## Cs2Co(SO4)2·6H2O (P2_1/c)
r2SCAN+U results
nearest-neighbour H–O distance: 0.98 Å
nearest-neighbour S–O distance: 1.48 Å
nearest-neighbour Co–O distance: 2.08 Å
nearest-neighbour Cs–O distance: 3.06 Å

## Ti2FePt (P4/mmm)
r2SCAN meta-GGA results
nearest-neighbour Ti–Fe distance: 2.60 Å
nearest-neighbour Ti–Pt distance: 2.75 Å

## FePt5Cu2 (I4/mmm)
r2SCAN meta-GGA results
nearest-neighbour Pt–Cu distance: 2.64 Å
nearest-neighbour Fe–Pt distance: 2.72 Å
Pt–Pt nearest-neighbor distance: 2.72 Å

## YPt7Sb2 (I4/mmm)
r2SCAN meta-GGA results
nearest-neighbour Pt–Sb distance: 2.68 Å
nearest-neighbour Y–Pt distance: 2.85 Å

## Ti2IrZn2 (Cmmm)
r2SCAN meta-GGA results
Zn–Zn nearest-neighbor distance: 2.39 Å
nearest-neighbour Ir–Zn distance: 2.59 Å
Ti–Ti nearest-neighbor distance: 2.60 Å

## K2HfSnTe4 (P2/m)
r2SCAN+rVV10 results
nearest-neighbour Hf–Te distance: 2.88 Å
nearest-neighbour Sn–Te distance: 3.11 Å
nearest-neighbour K–Te distance: 3.39 Å

## Y6RhTe5 (C2/m)
r2SCAN+rVV10 results
nearest-neighbour Y–Rh distance: 2.72 Å
nearest-neighbour Y–Te distance: 3.10 Å

## V12Sn3Sb (Pmmm)
r2SCAN meta-GGA results
V–V nearest-neighbor distance: 2.45 Å
nearest-neighbour V–Sb distance: 2.76 Å
nearest-neighbour V–Sn distance: 2.78 Å

## KTl3Th2Te6 (C2/m)
r2SCAN+rVV10 results
nearest-neighbour Th–Te distance: 2.97 Å
nearest-neighbour Tl–Te distance: 3.34 Å
nearest-neighbour K–Te distance: 3.39 Å

## Rb2Sr2US6 (C2/m)
r2SCAN+rVV10 results
nearest-neighbour U–S distance: 2.57 Å
nearest-neighbour Sr–S distance: 2.96 Å
nearest-neighbour Rb–S distance: 3.31 Å

## Li2TlLaO4 (I-42m)
r2SCAN meta-GGA results
nearest-neighbour Li–O distance: 2.01 Å
nearest-neighbour Tl–O distance: 2.16 Å
nearest-neighbour La–O distance: 2.38 Å

## NiSeS (P3m1)
r2SCAN+rVV10 results
nearest-neighbour Ni–S distance: 2.28 Å
nearest-neighbour Ni–Se distance: 2.36 Å

## Ni2RhTe2 (P2_1/m)
r2SCAN meta-GGA results
Ni–Ni nearest-neighbor distance: 2.54 Å
nearest-neighbour Ni–Te distance: 2.57 Å
nearest-neighbour Rh–Te distance: 2.59 Å

## Gd2ZnSb4 (P-4m2)
r2SCAN+rVV10 results
nearest-neighbour Zn–Sb distance: 2.64 Å
Sb–Sb nearest-neighbor distance: 3.04 Å
nearest-neighbour Gd–Sb distance: 3.19 Å

## YIr2Ga2 (I4/mmm)
r2SCAN meta-GGA results
nearest-neighbour Ir–Ga distance: 2.53 Å
nearest-neighbour Y–Ir distance: 3.12 Å

## Cs2NaAg3F12 (R-3)
r2SCAN meta-GGA results
nearest-neighbour Ag–F distance: 1.92 Å
nearest-neighbour Na–F distance: 2.25 Å
nearest-neighbour Cs–F distance: 3.08 Å

## Dy3Ir3Ga8 (Immm)
r2SCAN meta-GGA results
Ga–Ga nearest-neighbor distance: 2.53 Å
nearest-neighbour Ir–Ga distance: 2.54 Å
nearest-neighbour Dy–Ir distance: 2.94 Å
nearest-neighbour Dy–Ga distance: 3.01 Å

## NaCdPO4 (Pnma)
r2SCAN meta-GGA results
nearest-neighbour P–O distance: 1.53 Å
nearest-neighbour Cd–O distance: 2.23 Å
nearest-neighbour Na–O distance: 2.33 Å

## MnCu12Ga3 (P4/mmm)
r2SCAN meta-GGA results
Cu–Cu nearest-neighbor distance: 2.56 Å
nearest-neighbour Cu–Ga distance: 2.56 Å
nearest-neighbour Mn–Cu distance: 2.59 Å

## MnIrZn2 (P4/mmm)
r2SCAN meta-GGA results
nearest-neighbour Ir–Zn distance: 2.69 Å
nearest-neighbour Mn–Zn distance: 2.69 Å

## TlCaCeBr6 (P-31c)
r2SCAN+U results
nearest-neighbour Ca–Br distance: 2.90 Å
nearest-neighbour Ce–Br distance: 2.93 Å
nearest-neighbour Tl–Br distance: 3.34 Å

## CoNi2 (P2_1/m)
r2SCAN meta-GGA results
nearest-neighbour Co–Ni distance: 2.44 Å
Ni–Ni nearest-neighbor distance: 2.45 Å

## NbCo4Au (F-43m)
r2SCAN meta-GGA results
Co–Co nearest-neighbor distance: 2.38 Å
nearest-neighbour Co–Au distance: 2.80 Å
nearest-neighbour Nb–Co distance: 2.80 Å

## GdZr2F11 (Ibam)
r2SCAN meta-GGA results
nearest-neighbour Zr–F distance: 2.04 Å
nearest-neighbour Gd–F distance: 2.31 Å